Relaxed structures from a DFT study of interstitial In near the interface of amorphous Al2O3 on amorphous InGaZn4O7

They can include metastable forms and reference structures, such as a clean host or a free molecule. Learned potentials proposed many of the starting structures, and made any amorphous part.

A periodic cell (Al52Ga11In12O155Zn44, charge +1), relaxed in r2SCAN:
274
Lattice="11 0 0 0 11 0 0 0 25.5228" pbc="T T T"
Zn 0.54 1.328 0.08
O 8.59 7.696 0.246
Ga 6.619 0.557 0.426
Al 10.581 4.605 0.365
Zn 5.082 8.821 0.47
O 7.101 9.793 0.536
Zn 10.576 7.843 0.612
In 7.538 5.782 0.845
O 3.215 8.977 0.804
O 5.714 4.669 0.99
Zn 3.168 3.658 1.138
O 3.726 1.802 1.401
Zn 8.697 2.155 1.432
O 5.979 7.378 1.429
O 2.922 5.488 1.52
O 10.539 1.511 1.777
O 6.836 1.376 2.058
O 10.868 4.507 2.141
In 7.739 8.488 2.141
O 8.078 3.805 2.229
O 0.781 7.631 2.216
Zn 4.557 6.409 2.322
In 6.033 3.357 2.603
Zn 1.303 5.8 2.627
Zn 2.395 8.822 2.57
O 8.457 6.539 2.656
Zn 10.757 10.856 2.755
Ga 3.065 0.955 2.921
O 9.546 9.359 2.98
O 1.71 10.656 3.003
Zn 0.343 2.803 3.154
O 4.819 4.919 3.548
O 2.267 2.55 3.61
O 3.829 7.874 3.597
Zn 10.539 7.788 3.723
O 6.968 9.621 3.689
O 4.428 0.093 3.763
Zn 6.382 0.602 3.827
In 9.027 4.841 3.754
Zn 5.277 8.934 4.438
O 5.719 2.478 4.454
O 1.926 5.521 4.5
Ga 8.697 10.045 4.628
O 10.345 0.197 4.761
O 10.302 3.371 4.766
In 3.35 3.914 4.8
Zn 5.716 5.804 5.014
O 0.984 8.437 4.976
O 9.987 6.334 5.063
Zn 2.664 7.341 5.091
Zn 1.123 10.391 5.096
O 7.742 0.449 5.395
O 7.592 5.053 5.365
Zn 4.338 0.58 5.65
O 6.401 7.442 5.638
In 0.4 4.867 5.822
O 9.009 8.658 5.799
Zn 9.492 1.577 5.938
Ga 8.175 6.902 5.958
O 2.481 0.276 6.157
O 4.672 4.599 6.215
O 5.053 9.794 6.175
In 6.523 3.265 6.261
O 1.889 3.58 6.658
In 10.807 8.025 6.73
O 3.338 7.727 6.855
Zn 6.655 10.815 6.899
O 5.428 1.472 7.04
Zn 1.571 1.638 7.068
O 8.271 2.474 7.188
Zn 5.407 8.205 7.287
Zn 2.9 9.625 7.374
O 0.631 6.192 7.478
O 10.76 1.489 7.614
O 0.894 9.474 7.645
O 8.818 6.954 7.77
Zn 4.737 5.105 8.079
O 6.31 4.036 8.293
Zn 2.417 6.832 8.257
O 6.763 9.607 8.411
Ga 2.026 3.845 8.53
Zn 4.286 1.193 8.57
Zn 9.765 2.888 8.564
O 5.64 6.769 8.564
Zn 0.098 10.87 8.678
Zn 7.063 2.333 8.818
O 2.62 2.135 8.912
Zn 7.342 5.647 8.898
O 3.895 10.312 8.926
Zn 10.281 5.751 8.962
O 3.143 5.13 9.172
In 8.36 8.544 9.206
O 0.437 4.007 9.408
O 8.841 4.496 9.358
O 9.554 10.168 9.711
O 5.733 1.397 9.94
O 2.448 7.705 9.917
O 8.62 2.058 10.099
Zn 5.712 10.24 10.074
O 1.2 0.006 10.3
O 10.467 7.168 10.266
Zn 5.536 7.302 10.412
O 7.55 7.088 10.452
In 2.871 9.628 10.681
Ga 8.591 0.386 10.843
In 2.188 1.724 10.999
Ga 8.454 3.701 11.111
Ga 1.108 7.28 11.064
Zn 3.479 5.14 11.225
O 6.631 3.924 11.347
O 4.791 8.865 11.268
O 7.222 10.322 11.317
Ga 5.451 2.487 11.379
Zn 0.431 4.411 11.367
Zn 10.825 10.025 11.432
O 3.756 3.217 11.595
Zn 9.014 6.948 11.738
O 3.528 0.334 11.805
O 9.635 4.958 11.846
O 4.951 6.152 11.952
O 1.71 5.78 12.06
O 1.206 8.828 12.051
O 9.777 0.422 12.234
O 0.747 2.679 12.162
O 9.39 8.632 12.672
Zn 6.486 5.325 12.76
O 8.46 2.657 12.877
Zn 4.727 7.848 12.982
Zn 7.739 9.571 13.017
O 5.668 1.617 13.108
Ga 10.194 2.01 13.135
Al 4.155 0.536 13.409
O 8.008 6.216 13.63
Zn 0.01 8.569 13.677
Zn 9.684 5.291 13.794
Zn 4.289 3.299 13.933
O 3.006 7.536 13.88
Al 2 6.082 14.001
Ga 7.105 2.442 14.088
Zn 1.594 2.676 14.134
O 6.316 8.271 14.142
O 2.709 4.442 14.225
O 0.226 6.662 14.241
O 3.23 1.669 14.292
O 6.165 4.081 14.316
O 4.224 9.978 14.316
O 0.225 1.256 14.41
O 10.515 3.713 14.366
O 7.182 10.59 14.6
O 1.219 9.611 14.819
Al 2.846 8.934 14.923
Al 7.582 7.3 14.974
Al 5.764 9.718 15.256
Al 0.348 10.985 15.519
O 7.729 1.874 15.747
Al 8.095 0.174 15.95
O 9.043 7.821 15.852
O 9.689 10.432 15.927
Al 5.861 4.736 16.039
O 4.367 5.718 15.983
O 1.846 6.038 16.008
O 4.555 3.251 16.125
Al 10.724 3.741 16.084
Al 2.969 4.424 16.109
Al 0.188 6.705 16.066
O 1.474 3.245 16.233
O 6.94 6.316 16.299
O 5.293 0.124 16.543
O 10.065 5.401 16.539
O 3.177 8.463 16.586
O 6.331 8.867 16.72
Al 9.736 8.982 16.939
O 0.901 0.461 17.042
Al 4.774 1.752 17.026
O 7.309 4.097 17.008
O 0.328 8.202 17.076
O 9.811 2.792 17.183
Al 3.449 6.522 17.335
Al 8.425 5.406 17.399
Al 1.587 1.949 17.471
Al 7.899 2.486 17.519
O 7.694 0.02 17.704
Al 6.41 7.464 17.834
Al 1.918 8.728 17.833
O 3.25 1.498 17.905
O 3.053 4.738 17.89
Al 6.036 10.239 17.983
O 6.061 2.29 18.199
O 5.01 6.526 18.401
O 7.775 6.594 18.637
O 2.393 7.234 18.594
O 9.435 9.414 18.638
O 1.034 2.909 18.852
O 2.193 10.087 18.906
Al 10.161 3.037 19.028
O 9.161 4.551 18.959
O 8.743 1.892 19.079
O 5.987 8.802 19.103
Al 8.883 0.128 19.219
Al 3.285 0.4 19.319
O 5.033 0.09 19.354
Al 2.381 4.168 19.375
Al 5.473 2.951 19.69
O 3.698 2.999 20.027
O 1.067 5.278 20.018
Al 8.442 5.686 20.04
Al 5.082 5.915 20.032
Al 10.011 8.484 20.005
O 0.725 8.461 20.17
O 10.655 0.238 20.282
O 6.198 4.516 20.294
Al 1.988 6.969 20.292
O 9.6 6.884 20.534
Al 1.174 10.175 20.488
O 7.689 10.876 20.53
O 3.462 5.586 20.57
Al 5.009 8.61 20.566
Al 6.038 0.313 20.896
O 2.461 0.428 20.941
O 10.478 3.036 20.883
O 3.293 8.31 20.948
O 5.628 1.995 21.174
O 5.796 7.086 21.189
Al 0.507 4.362 21.382
O 9.247 9.101 21.47
Al 10.688 1.454 21.655
O 5.288 9.921 21.685
Al 3.906 2.602 21.814
O 8.16 5.432 21.816
O 2.136 3.735 22.038
O 1.756 6.686 22.085
Al 6.504 4.472 22.168
Al 9.026 7.418 22.156
Al 8.376 10.474 22.181
Al 3.217 5.347 22.44
O 9.226 1.04 22.512
O 4.669 4.098 22.486
O 0.851 10.077 22.471
Al 2.921 8.056 22.719
Al 2.207 0.323 22.814
O 0.943 1.704 22.949
O 7.724 3.295 22.92
O 10.656 4.917 22.857
O 6.811 0.273 22.976
O 3.743 1.293 23.057
Al 5.913 7.11 23.108
O 7.641 7.677 23.149
O 4.133 6.8 23.166
Al 8.907 4.623 23.3
O 10.406 7.58 23.256
O 3.29 9.744 23.436
Al 5.119 10.318 23.433
Al 7.881 1.639 23.486
Al 0.713 6.397 23.602
Al 10.629 9.333 23.588
O 6.424 5.462 23.708
Al 1.588 3.365 23.813
O 8.933 9.854 23.836
O 2.126 5.158 23.971
O 5.789 8.727 24.123
O 1.921 7.826 24.254
Al 7.722 8.788 24.607
In 5.592 3.556 24.699
O 2.99 2.972 24.841
O 2.111 0.353 24.976
Al 2.134 9.49 25.026
O 5.005 0.159 25.08
Al 3.647 1.344 25.082
O 0.332 3.215 25.107
O 8.961 4.734 25.087
O 8.059 1.512 25.211
O 0.302 9.514 25.244
O 0.283 6.135 25.396
Zn 2.479 6.422 25.474

A periodic cell (Al52Ga11In12O155Zn44, charge +1), relaxed in r2SCAN:
274
Lattice="11 0 0 0 11 0 0 0 25.5228" pbc="T T T"
Al 3.696 1.369 0.022
Zn 3.43 4.552 0.21
O 8.585 7.726 0.229
Zn 0.563 1.353 0.283
Al 10.595 4.603 0.341
Ga 6.669 0.546 0.445
Zn 5.117 8.774 0.37
Zn 2.158 7.109 0.522
O 7.058 9.761 0.516
Zn 10.487 7.915 0.584
O 5.372 4.606 0.844
In 7.377 5.713 0.794
O 3.232 8.951 0.833
O 5.943 7.332 1.4
Zn 8.623 2.246 1.513
O 2.85 5.716 1.577
O 3.955 1.871 1.691
O 10.457 1.552 1.884
O 6.838 1.341 2.091
O 10.782 4.497 2.146
O 0.826 7.668 2.139
In 7.709 8.453 2.126
O 7.77 3.853 2.203
Zn 4.506 6.466 2.386
In 5.673 3.221 2.467
O 8.41 6.514 2.587
Zn 1.234 5.724 2.673
Zn 2.435 8.955 2.705
Zn 10.747 10.875 2.845
O 9.53 9.347 2.978
O 1.689 10.717 2.983
Ga 3.051 0.989 3.068
Zn 0.327 2.815 3.2
O 4.793 4.928 3.533
In 8.905 4.821 3.694
Zn 10.538 7.78 3.668
O 3.805 7.904 3.652
O 6.946 9.579 3.682
Zn 6.332 0.578 3.82
O 2.17 2.482 3.813
O 4.4 10.989 3.816
O 5.496 2.458 4.471
O 1.877 5.511 4.52
Zn 5.242 8.975 4.48
Ga 8.646 10.02 4.624
O 10.295 0.168 4.815
O 10.201 3.383 4.755
In 3.339 3.912 4.795
O 0.954 8.42 4.928
Zn 5.694 5.805 4.986
O 9.937 6.339 5.018
Zn 2.623 7.316 5.111
O 7.676 0.441 5.368
O 7.554 5.048 5.368
Zn 1.008 10.36 5.36
O 6.372 7.439 5.644
Zn 4.366 0.641 5.668
In 0.326 4.855 5.813
O 8.958 8.662 5.827
Zn 9.443 1.59 5.918
Ga 8.145 6.893 5.949
O 2.509 0.322 6.175
In 6.466 3.271 6.229
O 4.637 4.631 6.218
O 5.014 9.803 6.242
O 1.84 3.619 6.682
In 10.769 7.994 6.695
O 3.309 7.732 6.86
Zn 6.651 10.805 6.917
Zn 1.554 1.685 7.034
O 5.455 1.476 7.096
O 8.231 2.483 7.154
Zn 5.41 8.186 7.297
Zn 2.974 9.652 7.346
O 0.845 9.579 7.437
O 0.598 6.196 7.469
O 10.746 1.511 7.598
O 8.795 6.93 7.765
Zn 4.713 5.105 8.084
Zn 2.398 6.822 8.249
O 6.285 4.033 8.284
O 6.77 9.595 8.422
Zn 9.725 2.888 8.535
Ga 1.998 3.862 8.544
Zn 4.26 1.2 8.588
O 5.622 6.764 8.579
Zn 0.097 10.878 8.649
Zn 7.016 2.312 8.784
O 2.61 2.158 8.928
Zn 7.324 5.636 8.885
Zn 10.265 5.743 8.971
O 3.89 10.319 8.953
O 3.124 5.143 9.19
In 8.367 8.528 9.207
O 8.823 4.487 9.347
O 0.416 4.016 9.427
O 9.568 10.156 9.694
O 2.383 7.749 9.879
O 5.712 1.385 9.958
O 8.589 2.043 10.062
Zn 5.715 10.234 10.073
O 10.448 7.174 10.264
O 1.198 10.99 10.271
Zn 5.542 7.301 10.424
O 7.548 7.078 10.457
In 2.87 9.627 10.7
Ga 8.598 0.382 10.823
In 2.172 1.715 10.992
Ga 8.446 3.684 11.09
Ga 1.093 7.281 11.063
Zn 3.479 5.125 11.235
O 6.627 3.918 11.349
O 4.787 8.862 11.28
O 7.236 10.309 11.306
Ga 5.448 2.483 11.386
Zn 0.432 4.402 11.378
Zn 10.826 10.015 11.42
O 3.754 3.206 11.633
Zn 9.008 6.939 11.747
O 9.63 4.943 11.836
O 3.477 0.328 11.857
O 1.71 5.78 12.05
O 4.949 6.147 11.957
O 1.205 8.823 12.063
O 9.793 0.428 12.208
O 0.771 2.679 12.187
O 9.401 8.627 12.677
O 8.465 2.633 12.835
Zn 6.489 5.323 12.756
Zn 4.735 7.84 12.993
Zn 7.755 9.57 13.007
O 5.66 1.613 13.114
Ga 10.207 2.004 13.139
Al 4.16 0.512 13.438
O 8.017 6.203 13.626
Zn 0.02 8.561 13.687
Zn 9.681 5.256 13.783
Zn 4.291 3.294 13.927
O 3.008 7.509 13.878
Al 1.992 6.063 13.993
Ga 7.12 2.45 14.058
Zn 1.632 2.628 14.156
O 2.703 4.424 14.22
O 0.222 6.636 14.221
O 6.327 8.243 14.165
O 6.182 4.082 14.316
O 4.242 9.935 14.318
O 0.262 1.214 14.386
O 3.281 1.623 14.406
O 10.473 3.663 14.372
O 7.187 10.582 14.583
Al 2.866 8.894 14.934
O 1.24 9.581 14.859
Al 7.609 7.278 14.98
Al 5.793 9.686 15.263
Al 0.368 10.969 15.53
O 7.781 1.876 15.691
O 9.106 7.774 15.827
Al 8.13 0.175 15.908
O 9.703 10.395 15.895
Al 5.875 4.734 16.043
O 4.377 5.719 15.998
O 1.829 6.016 16.003
Al 0.162 6.684 16.046
O 4.532 3.273 16.089
Al 10.704 3.717 16.087
Al 2.96 4.439 16.111
O 1.463 3.245 16.228
O 6.958 6.316 16.317
O 5.276 0.064 16.524
O 10.058 5.373 16.532
O 3.201 8.4 16.593
O 6.46 8.902 16.735
Al 4.711 1.709 16.872
Al 9.75 8.958 16.923
O 7.327 4.087 17.019
O 0.845 0.483 17.069
O 0.333 8.162 17.093
O 9.813 2.771 17.209
Al 8.434 5.402 17.42
Al 3.492 6.521 17.362
Al 1.558 1.964 17.477
Al 7.894 2.443 17.493
O 7.746 0.103 17.679
O 3.235 1.484 17.849
Al 1.93 8.655 17.827
O 3.075 4.726 17.915
Al 6.441 7.507 17.853
O 6.028 2.222 18.011
Al 6.088 10.305 17.993
O 5.024 6.596 18.409
O 7.82 6.645 18.646
O 2.422 7.199 18.638
O 9.432 9.394 18.619
O 1.029 2.947 18.851
O 2.214 10.032 18.853
O 9.195 4.603 18.98
O 8.718 1.942 19.121
Al 10.151 3.067 19.061
O 5.976 8.873 19.101
Al 8.943 0.168 19.215
Al 3.296 0.373 19.252
O 5.066 0.217 19.383
Al 2.347 4.181 19.392
Al 5.388 2.895 19.456
O 3.684 2.933 20.025
O 6.091 4.461 19.978
Al 5.099 5.919 20.02
Al 9.993 8.407 19.956
O 1.083 5.306 20.099
Al 8.389 5.69 20.069
O 10.661 0.276 20.214
O 0.714 8.418 20.172
Al 2.043 6.967 20.355
Al 1.137 10.158 20.41
O 7.732 10.867 20.503
O 3.498 5.572 20.611
Al 5.066 8.627 20.603
O 9.55 6.848 20.666
O 2.39 0.427 20.801
Al 6.112 0.406 20.917
O 10.549 3.047 20.928
O 6.033 2.188 20.982
O 3.345 8.314 21.019
O 5.856 7.088 21.167
O 9.354 9.157 21.427
Al 0.426 4.464 21.478
Al 10.809 1.447 21.652
Al 6.581 3.806 21.675
O 7.885 5.102 21.66
O 5.337 9.987 21.663
Al 3.783 2.733 21.806
O 2.2 3.771 22.089
Al 8.434 10.5 22.128
O 1.863 6.667 22.182
Al 9.267 7.577 22.248
O 0.881 10.171 22.413
O 9.358 1.011 22.53
O 4.843 4.061 22.46
Al 3.285 5.373 22.499
Al 2.354 0.325 22.616
O 3.936 1.222 22.698
Al 3.036 8.048 22.809
O 6.882 0.347 22.934
O 1.114 1.685 22.943
O 10.568 5.12 22.889
O 7.686 3.196 23.044
Al 6.064 6.989 23.076
O 7.805 7.539 23.123
O 4.27 6.76 23.2
O 10.601 7.735 23.33
Al 8.443 4.842 23.445
Al 5.14 10.464 23.391
O 3.303 9.837 23.461
Al 8.061 1.578 23.578
Al 10.714 9.483 23.608
Al 0.807 6.415 23.702
O 8.941 9.836 23.784
Al 1.688 3.274 23.862
O 6.741 5.511 24.047
O 5.893 8.748 24.011
O 2.254 5.102 24.092
O 2 7.907 24.302
In 5.803 3.399 24.594
Al 7.734 8.777 24.574
O 3.183 2.861 24.77
O 5.014 0.223 25.083
O 0.436 3.206 25.144
Al 2.185 9.632 25.062
O 8.957 4.675 25.175
O 2.206 0.431 25.336
O 8.21 1.397 25.291
O 0.349 9.641 25.259
O 0.286 6.174 25.438

A periodic cell (Al52Ga11In12O155Zn44, charge +1), relaxed in r2SCAN:
274
Lattice="11 0 0 0 11 0 0 0 25.5228" pbc="T T T"
Al 3.589 1.323 0.1
Zn 0.467 1.342 0.243
Zn 3.419 4.59 0.187
O 8.473 7.672 0.151
Ga 6.658 0.557 0.425
Al 10.636 4.583 0.373
Zn 5.019 8.778 0.406
Zn 2.107 7.117 0.509
Zn 10.41 7.88 0.47
O 7.056 9.788 0.544
In 7.391 5.723 0.702
O 5.394 4.58 0.766
O 3.121 8.935 0.813
O 5.91 7.318 1.384
Zn 8.588 2.261 1.477
O 2.839 5.734 1.567
O 3.905 1.881 1.735
O 10.405 1.558 1.874
O 6.811 1.376 2.068
O 7.761 3.903 2.13
O 0.762 7.657 2.105
In 7.671 8.444 2.109
O 10.784 4.489 2.16
Zn 4.469 6.5 2.397
In 5.661 3.25 2.461
O 8.463 6.533 2.531
Zn 1.225 5.745 2.675
Zn 2.341 8.943 2.692
Zn 10.697 10.883 2.837
O 9.483 9.357 2.96
O 1.643 10.72 3.03
Ga 3.012 0.989 3.11
Zn 0.294 2.798 3.208
O 4.757 4.934 3.507
Zn 10.472 7.763 3.621
O 3.756 7.929 3.637
In 8.882 4.833 3.668
O 6.904 9.581 3.662
O 4.378 -0.001 3.832
Zn 6.305 0.597 3.804
O 2.127 2.477 3.849
O 5.516 2.476 4.447
O 1.851 5.516 4.518
Zn 5.204 8.987 4.47
Ga 8.605 10.017 4.609
O 10.16 3.387 4.744
O 10.258 0.166 4.808
In 3.305 3.918 4.794
O 0.909 8.414 4.887
Zn 5.664 5.798 4.973
O 9.904 6.337 5.01
Zn 2.585 7.328 5.104
O 7.524 5.046 5.333
Zn 0.984 10.357 5.322
O 7.643 0.44 5.357
O 6.338 7.433 5.626
Zn 4.337 0.618 5.689
In 0.292 4.85 5.805
O 8.917 8.66 5.812
Zn 9.416 1.577 5.92
Ga 8.111 6.89 5.939
O 2.475 0.308 6.168
In 6.454 3.264 6.22
O 4.617 4.625 6.204
O 4.998 9.793 6.241
O 1.813 3.619 6.673
In 10.737 7.99 6.661
O 3.278 7.729 6.848
Zn 6.631 10.802 6.914
Zn 1.534 1.681 7.027
O 5.429 1.477 7.083
O 8.213 2.478 7.153
Zn 5.381 8.181 7.29
O 0.814 9.566 7.42
Zn 2.927 9.643 7.352
O 0.567 6.197 7.452
O 10.726 1.504 7.592
O 8.764 6.922 7.752
Zn 4.697 5.103 8.073
Zn 2.367 6.811 8.235
O 6.271 4.035 8.268
O 6.754 9.598 8.42
Zn 9.717 2.883 8.536
Ga 1.984 3.855 8.537
Zn 4.249 1.195 8.589
O 5.607 6.761 8.566
Zn 0.083 10.869 8.638
Zn 7.008 2.322 8.787
O 2.589 2.146 8.908
Zn 7.313 5.633 8.875
O 3.872 10.313 8.94
Zn 10.248 5.741 8.963
O 3.108 5.14 9.176
In 8.349 8.523 9.194
O 8.809 4.481 9.343
O 0.401 4.018 9.416
O 9.551 10.149 9.682
O 5.709 1.38 9.949
O 2.364 7.744 9.86
O 8.582 2.042 10.066
Zn 5.701 10.229 10.073
O 10.434 7.167 10.26
O 1.185 10.983 10.26
O 7.537 7.072 10.447
Zn 5.531 7.287 10.416
In 2.859 9.616 10.69
Ga 8.584 0.373 10.811
In 2.169 1.704 10.984
Ga 8.44 3.679 11.093
Ga 1.082 7.273 11.053
Zn 3.475 5.115 11.232
O 6.621 3.908 11.346
O 4.776 8.849 11.267
O 7.221 10.309 11.308
Ga 5.441 2.474 11.385
Zn 0.422 4.399 11.369
Zn 10.813 10.002 11.405
O 3.742 3.194 11.582
Zn 8.994 6.941 11.744
O 3.488 0.316 11.831
O 9.621 4.937 11.833
O 1.705 5.776 12.042
O 4.948 6.136 11.954
O 1.198 8.817 12.048
O 9.779 0.413 12.197
O 0.745 2.666 12.162
O 9.398 8.627 12.674
Zn 6.489 5.309 12.757
O 8.461 2.631 12.861
Zn 4.744 7.835 12.986
Zn 7.756 9.58 13.009
O 5.658 1.605 13.118
Ga 10.194 1.984 13.125
Al 4.142 0.522 13.424
O 8.018 6.211 13.617
Zn 0.021 8.569 13.68
Zn 9.684 5.261 13.779
O 3.013 7.524 13.862
Zn 4.309 3.276 13.956
Al 2.001 6.07 13.985
Ga 7.121 2.419 14.088
Zn 1.597 2.658 14.124
O 6.339 8.275 14.138
O 2.725 4.43 14.2
O 0.222 6.648 14.216
O 3.232 1.657 14.32
O 6.195 4.066 14.313
O 4.24 9.966 14.333
O 0.23 1.222 14.394
O 10.509 3.687 14.371
O 7.213 10.598 14.599
O 1.243 9.588 14.842
Al 2.869 8.903 14.929
Al 7.61 7.297 14.965
Al 5.796 9.72 15.253
Al 0.373 10.973 15.53
O 7.781 1.869 15.744
O 9.085 7.795 15.852
O 9.717 10.406 15.944
Al 8.131 0.165 15.956
Al 5.893 4.736 16.03
O 4.388 5.711 15.96
O 1.842 6.018 15.973
Al 0.184 6.692 16.04
O 4.589 3.251 16.12
Al 10.74 3.73 16.086
Al 2.976 4.433 16.082
O 1.491 3.243 16.219
O 6.951 6.318 16.281
O 5.329 0.127 16.547
O 10.086 5.383 16.544
O 3.212 8.397 16.582
O 6.393 8.874 16.714
O 0.913 0.484 17.046
Al 4.821 1.764 17.032
O 7.358 4.101 17
Al 9.762 8.956 16.959
O 0.351 8.165 17.086
O 9.848 2.791 17.215
Al 3.509 6.499 17.342
Al 8.467 5.402 17.414
Al 1.617 1.962 17.465
Al 7.953 2.484 17.516
O 7.735 0.029 17.716
Al 6.434 7.454 17.815
Al 1.947 8.647 17.826
O 3.284 1.51 17.892
O 3.073 4.735 17.862
Al 6.078 10.238 17.981
O 6.125 2.311 18.182
O 5.068 6.47 18.39
O 7.791 6.586 18.619
O 2.466 7.193 18.624
O 9.458 9.403 18.656
O 2.242 10.033 18.838
O 1.088 2.92 18.857
O 9.198 4.557 19.004
O 8.767 1.901 19.111
Al 10.202 3.038 19.065
O 5.953 8.791 19.081
Al 8.928 0.131 19.234
Al 3.331 0.352 19.236
O 5.083 0.108 19.336
Al 2.45 4.157 19.356
Al 5.63 3.027 19.677
O 3.849 3.086 20.003
Al 10.052 8.511 20.04
O 1.158 5.251 20.064
Al 8.408 5.682 20.058
Al 5.158 5.949 20.052
O 0.768 8.419 20.143
O 10.681 0.226 20.228
O 6.374 4.609 20.336
Al 2.058 6.944 20.331
Al 1.204 10.149 20.408
O 9.522 6.95 20.507
O 7.731 10.799 20.544
O 3.555 5.613 20.617
Al 5.019 8.652 20.585
O 2.449 0.44 20.798
Al 6.089 0.339 20.885
O 10.581 2.996 20.917
O 3.299 8.345 20.994
O 5.799 2.052 21.122
O 5.834 7.139 21.187
Al 0.642 4.3 21.422
O 9.463 9.149 21.596
Al 10.766 1.39 21.663
O 5.281 9.98 21.684
Al 4.066 2.634 21.767
O 8.301 5.503 21.918
O 2.284 3.7 22.072
O 1.832 6.633 22.142
Al 9.039 7.38 22.179
Al 8.39 10.458 22.213
Al 6.635 4.569 22.266
O 0.9 10.105 22.371
O 9.282 1.026 22.509
O 4.815 4.111 22.53
Al 3.313 5.361 22.49
Al 2.326 0.323 22.612
O 3.914 1.182 22.802
Al 2.948 8.078 22.769
O 7.856 3.326 22.914
O 10.826 4.843 22.911
O 6.836 0.325 22.984
O 1.076 1.651 22.952
O 7.608 7.871 23.021
Al 5.93 7.208 23.105
O 4.182 6.844 23.175
Al 9.086 4.586 23.315
O 10.431 7.499 23.276
Al 10.608 9.318 23.425
Al 5.041 10.547 23.406
Al 7.953 1.655 23.505
O 3.224 9.844 23.481
Al 0.837 6.374 23.677
Al 1.725 3.254 23.835
O 6.51 5.593 23.77
O 8.937 9.887 23.87
O 2.299 5.082 24.077
O 5.74 8.839 24.104
O 1.914 7.872 24.248
In 5.701 3.277 24.608
Al 7.667 8.863 24.569
O 3.202 2.839 24.816
Al 2.07 9.607 25.018
O 4.959 0.261 25.149
O 0.467 3.199 25.149
O 9.027 4.69 25.093
O 0.255 9.534 25.125
O 8.15 1.475 25.236
O 2.105 0.396 25.399
O 0.301 6.141 25.421
